We ran ωB97M-V/C-PCM//B3LYP-D4 on the oxidative attack of H2O2 on the Si–Si bond of SiH2(OH)–SiH2F (a cluster representing silicon) in water (alternative path (not the lowest found) via multi-step oxidation, 3 extra explicit waters, 1 M etchant) (remark: this method missed its lab check) and found that its ΔG‡ at 25 °C (maximum rise in G from the reactants or any prior minimum) is 96.6 kJ mol⁻¹.
When the (v_Si + B_Si) complex in elemental silicon-I (Q = 0, S = 1/2, point group ~Cs) is calculated with HSE06, the sum of B atomic spin populations is 0.01 electrons and the sum of Si atomic spin populations is 1.00 electrons.
We ran RPBE//rev-vdW-DF2 on atomic Cl adsorbed on N-terminated ε-TaN(10-11) (remark: the same calculation in rev-vdW-DF2 missed its lab check) and found that its adsorption energy E_ads (negative = bound) is -4.26 eV and its formation energy w.r.t. HCl(g) + H2(g) is -2.06 eV.
We ran HSE06 on r2SCAN geometries on a Zn atom (neighbours O at 1.92, 1.94, 1.95 and 2.08 Å; nearest metal Zn at 2.80 Å; 2.45 Å from the defect) at interstitial H (charge 0; as H on metal; nearest metals Zn at 1.9 Å, Zn at 2.5 Å, Ga at 2.5 Å, Zn at 2.7 Å and Ga at 3.0 Å) in non-crystalline In–Ga–Zn oxide with [In]:[Ga]:[Zn] = 1:3:2 (remark: a learned potential made the glass; the structure isn't a minimum in HSE06; this form is never the stable one in HSE06) and found that its atomic s spin population ρs in the PAW sphere is -0.003 electrons, its spin-up minus spin-down p occupancy of the atom's PAW sphere is -0.003 electrons and its d spin density integrated over the atom's PAW sphere is 0.002 electrons.
When the loss of one H atom from adsorbed CH2CF2 to the Ir(111) surface, leaving CHCF2* and H* is calculated with rev-vdW-DF2 (remark: this method missed its lab check), the activation energy (Ea) relative to the adsorbed reactant state is 0.34 eV and the apparent activation energy relative to the gas-phase reactant is -1.11 eV.
We ran PBEsol ΔSCF on r2SCAN+rVV10 geometries on a Hf atom (bonded to 4 Br, and to 2 O of the surface) of intact adsorbed HfBr4 on α-cristobalite SiO2(101) with 4.9 single silanols per nm² (coverage 0.61 per nm²) (remark: not checked against measurements; less sure for a transition metal in a compound) and found that its ΔBE(Hf 4f7/2) vs. gas-phase HfBr4 (reference Hf bonded to 4 Br) is -0.82 eV.
We ran transition-state theory on rev-vdW-DF2//r2SCAN+rVV10 (no better than guessing on published processes) on the initial uptake of (cyclopentadienyl)tris(dimethylamido)hafnium after the inhibitor 1,2,4-triazole (100 Pa; a full layer wherever it stays) on bare Cu(111) versus amorphous SiO2 with 4.1 OH per nm² (precursor at 10 Pa) (remark: this method missed its lab check on sticking probabilities; first steps on ideal surfaces, not a film's selectivity; one patch of a glass that a learned potential made; the slab has a lower form; this approach missed its lab check on selectivity; uptake on Cu(111) is rough) and found that its log10 of the uptake selectivity for Cu(111) over SiO2 (ratio of rates) at 150 °C is -8.2, its log10 of the uptake selectivity for Cu(111) over SiO2 (ratio of rates) at 250 °C is -7.9 and its log10 of the uptake selectivity for Cu(111) over SiO2 (ratio of rates) at 350 °C is -7.6.
We ran r2SCAN+rVV10 on 4H-SiC(0001), with one H on each top Si atom (0.98 nm^2 surface supercell) (remark: on the hexagonally stacked one of this polytype's two terraces) and found that its Ev of the slab's upper half relative to E_vac is -6.39 eV and its E_CBM − E_vac for the slab's top half is -3.29 eV.
When an M-phase (P21/c) ZrO2 (001) film with 6 layers of metal ions and vacuum on both sides (bare 1×2 slab) is calculated with HSE06 on r2SCAN+rVV10 geometries (remark: not checked against measurements), the surface energy σ (mean of both faces) is 1.4 J m-2, the E_rel (reference: bulk monoclinic P21/c) is 380.7 meV per cation and the absolute difference in E_vac between the top and bottom surfaces is 0.00 eV.
We ran PBE0-D3(BJ)//ωB97X-D3(BJ) on the product complex of the gas-phase abstraction InF3 + CH3 → InF2 + CH3F (doublet) (remark: not checked against measurements) and found that its relative enthalpy at 298 K (vs. separated reactants) is -84.8 kJ mol⁻¹.
When the reaction SiH4* → SiH3* + H* on Rh(111) precovered with 1.3 acac per nm² (1.57 nm² cell, acac: acetylacetonate) is calculated with r2SCAN+rVV10//rev-vdW-DF2 (remark: the same calculation in rev-vdW-DF2 missed its lab check on clean surfaces' barriers; the path may rise further; only an estimate, as no saddle converged; the slab's lower magnetic state isn't used; further bonds break past the saddle), the apparent activation energy relative to the gas-phase reactant is -0.19 eV.
We ran r2SCAN with a full core hole on an O atom (neighbours In at 2.11 Å (which has 6 O), In at 2.17 Å (6 O), In at 2.17 Å (6 O)) in non-crystalline In-Ga oxide of metal composition In:Ga = 3:1 (defect-free, melt-quenched sample 4, broadened by 1 eV, energy scale aligned to the experimental peak of ZnO) (remark: such values missed their lab check; a learned potential made the glass) and found that its photon energy at which the O K-edge absorption cross section first reaches 0.25 Mb is 531.48 eV, its spectral centroid Ec of the oxygen K-edge absorption in the range 528 to 548 eV is 538.06 eV, its E_peak (O K-edge XAS, peak 1 of 2) is 533.3 eV and its E_peak (O K-edge XAS, 2nd of 2 peaks) is 538.3 eV.
We ran a collision-limit estimate on ωB97M(2)//PBE0-D3(BJ) on the gas-phase reaction AlH2(NH2) → AlH2 + NH2 (remark: not checked against measurements) and found that its log10 of an upper bound on the high-pressure rate constant in s⁻¹ at 200 °C is -32.9, its log10 of an upper bound on the high-pressure rate constant in s⁻¹ at 300 °C is -24.0 and its log10 of an upper bound on the high-pressure rate constant in s⁻¹ at 400 °C is -17.8.
When tetrakis(dimethylamido)hafnium adsorbed on a full inhibitor layer of (dimethylamino)trimethylsilane (bound by SiMe3(NMe2) + H* → SiC3H9* + C2H7N; 2.7 per nm²), less one molecule per cell, on amorphous MoO3 slab with a surface OH density of 4.1 per nm², modeling the native oxide on molybdenum (10 Pa gas pressure, 1.46 nm² cell) is calculated with transition-state theory on rev-vdW-DF2//r2SCAN+rVV10 (remark: not checked against measurements; one patch of a glass that a learned potential made; with estimated vibrations), the log10 of the equilibrium fractional coverage by the intact molecule at 250 °C, ignoring reactions is -5.9.
We ran r²SCAN on wurtzite-type AlN with lithium substituted on 8.33% and tantalum on 8.33% of the cation sites (cell and ions relaxed to zero stress, single Al40Li4Ta4N48 SQS cell) and found that its piezoelectrically stiffened longitudinal sound velocity along the c axis is 8.39 km s⁻¹.
When Ag on Ti's site in rutile TiO2 (P42/mnm) is calculated with r²SCAN, the shortest Ag–O bond length, q = -3 is 2.14 angstrom and the off-center displacement of Ag (charge state -3) is 0.00 angstrom.
We ran scalar-relativistic r2SCAN on a free pair of neutral silicon and chromium atoms (lowest-lying state found, taken as positive with the positive pole at Cr) and found that its dipole moment at R = 0.45 Å is 5.36 D, its dipole moment at R = 0.5 Å is 4.26 D, its dipole moment at R = 0.6 Å is 2.32 D, its dipole moment at R = 0.7 Å is 1.52 D, its dipole moment at R = 0.8 Å is 1.44 D and its dipole moment at R = 0.9 Å is 2.14 D.
When the aqueous reaction HOOCCOOH + Sn(OH)3(OGa(OH)2(H2O)) → Sn(OH)3(OC(O)(C(O)(OH))) + Ga(OH)3(H2O) (undissociated molecules at 1 mol/L in pure water, no explicit solvent) is calculated with PBE0-D3(BJ)/SMD//B3LYP-D4 (remark: checked against only a few measurements), the ΔG_rxn at 25 °C is -2.1 kJ mol⁻¹.
We ran RPBE on Zn at the Σ13 (31-40)[0001] STGB in hcp Ru (area per solute atom of 0.83 nm²) (remark: the same calculation in r2SCAN missed its lab check) and found that its segregation energy at the most stable site, relative to a substitutional site in bulk Ru (negative = favorable segregation) is -0.69 eV.
When solid Ga(C7H9N)Cl2H (C7H9N has SMILES Cc1cncc(C)c1) (molecular crystal, space group P21/c, 4 formula units per primitive cell) is calculated with r2SCAN+rVV10//rev-vdW-DF2 (remark: the same calculation in rev-vdW-DF2 missed its lab check on differences between like compounds), the static sublimation energy without vibrational contributions is 124.5 kJ mol⁻¹ and the Δ_subH at 298 K is 118.1 kJ mol⁻¹.
When the gas-phase ion-pair formation e⁻ + SiMe2(OSiMe3)2 → (CH3)3SiOSi(CH3)2OSi(CH2)(CH3)2⁺ (rearranged) + H⁻ + e⁻ (parent molecule: octamethyltrisiloxane) is calculated with ωB97M-V//ωB97X-D3(BJ) (remark: not checked against measurements), the thermochemical threshold at 0 K is 9.30 eV.
When Cr on In's site in wurtzite InN (P63mc) is calculated with r²SCAN, the shortest Cr–N bond length, q = +3 is 1.77 angstrom, the off-center displacement of Cr (charge state +3) is 0.01 angstrom, the shortest Cr–N bond length, q = +2 is 1.82 angstrom, the off-center displacement of Cr (charge state +2) is 0.01 angstrom, the shortest Cr–N bond length, q = +1 is 1.89 angstrom and the off-center displacement of Cr (charge state +1) is 0.01 angstrom.
We ran B2GP-PLYP-D3(BJ)//ωB97X-D3(BJ) on the gas-phase ion-pair formation e⁻ + GaCl2(NHtBu) → GaCl(NHtBu)⁺ + Cl⁻ + e⁻ (remark: not checked against measurements) and found that its thermochemical threshold at 0 K is 7.69 eV.
We ran ωB97X-D3(BJ) on gaseous F3NO⁺ (doublet, in loosely held pieces, cation of: trifluoramine oxide) and found that its ZPE is 0.398 eV, its lowest harmonic wavenumber ν̃_min is 60 cm^-1 and its maximum harmonic vibrational wavenumber is 1991 cm^-1.
When an O atom (bonded to 3 In; to 4 In without the defect; 2.72 Å from the defect) at interstitial H (charge -1; as a hydroxyl; nearest metals In at 2.6 Å, In at 2.7 Å, In at 2.7 Å, In at 2.8 Å and In at 2.9 Å) in am-In2O3 is calculated with LAK on r2SCAN geometries (remark: such values missed their lab check; a learned potential made the glass; it may ionize in a larger cell; metals trap two of the electrons, and in HSE06 such forms are almost never as stable as charge +1), the ¹⁷O quadrupole coupling C_Q (eQV_zz/h) is 3.47 MHz.
When AlCl3 adsorbed on Al-terminated RuAl(100) precovered with 3.1 (Cp) per nm² (cell cross-section 1.61 nm^2) is calculated with rev-vdW-DF2 (remark: an adsorbed state may be short-lived), the net Bader charge of the adsorbate is -0.07 e, the ΔΦ_ads is 1.07 eV and the wavenumber of the stiffest harmonic adsorbate mode is 531 cm^-1.
When a full inhibitor layer of acetic acid (bound by AcOH → C2H3O2* + ½ H2) on clean (110) surface of tungsten (supercell area 1.48 nm², surface density 7.4 molecules per nm²) is calculated with optB88-vdW//r2SCAN+rVV10 (remark: r2SCAN+rVV10 missed its lab check on layers' densities and losses), the total reaction energy of the layer divided by its number of molecules is -2.19 eV and the reaction energy for reinstating the most weakly bound molecule in the layer is -0.67 eV.
We ran harmonic transition-state theory on optB88-vdW//rev-vdW-DF2 on SiH2CH3 dissociation into CH3 and SiH2 on the Ni-terminated (100) surface of δ-Ni2Si (lattice axes b < a < c) (remark: the same calculation in rev-vdW-DF2 missed its lab check on barriers) and found that its log10 of the forward rate constant in s⁻¹ at 200 °C is 1.3, its log10 of the forward rate constant in s⁻¹ at 300 °C is 3.3, its log10 of the forward rate constant in s⁻¹ at 400 °C is 4.6 and its log10 of the site-normalized backward rate constant in s⁻¹ at unit coverages, 300 °C is 10.6.
When oxygen vacancy near the a-SiO2/a-InGaZnO4 interface (with the Fermi level at the a-InGaZnO4 VBM and O2 molecules as reference state, 6.3 Å into a-InGaZnO4 from interface 2, bonds to 2 indium and 2 zinc) is calculated with r²SCAN (remark: one site in one model; not converged with the cell's size; not checked against measurements), the defect formation energy E_f for q = 0 is 3.93 eV.
When anatase TiO2 co-doped with 1 Ba on Ti and 2 F on O sites per 16 formula units (space group P-4m2, lowest-energy configuration sampled, fully relaxed at zero pressure) is calculated with r2SCAN+rVV10 (remark: not checked against measurements), the effective coordination number (ECN) of barium is 6, the largest Ba displacement magnitude u_max from ideal positions is 0.00 angstrom, the largest O displacement magnitude u_max from ideal positions is 0.69 angstrom and the largest F displacement magnitude u_max from ideal positions is 0.95 angstrom.
We ran PBEsol ΔSCF on r2SCAN+rVV10 geometries on a surface Al atom (bonded to 3 O, and to N of the adsorbate; 0.3 Å above the adsorbate-free surface's top heavy atom) beside intact adsorbed SiH2(NHtBu)2 on pristine (0001) facet of α-phase Al2O3 (at a coverage of 0.73/nm²) (remark: its lab check passed, but had no case like this; partly dissociated, with a bond stretched by over 18%; its calibration, in a metal, may not carry over; a bond of the surface opens) and found that its binding energy Eb of the aluminum 2p3/2 level with respect to the vacuum level of the surface without adsorbates (calibrated to one measured line) is 77.77 eV.
When the gas-phase reaction VBr3 → VBr2 + Br is calculated with a collision-limit estimate on CCSD(T)//PBE0-D3(BJ) (remark: not checked against measurements; the program warned about an electronic state), the log10 of an upper bound on the high-pressure rate constant in s⁻¹ at 200 °C is -14.2, the log10 of an upper bound on the high-pressure rate constant in s⁻¹ at 300 °C is -8.9 and the log10 of an upper bound on the high-pressure rate constant in s⁻¹ at 400 °C is -5.3.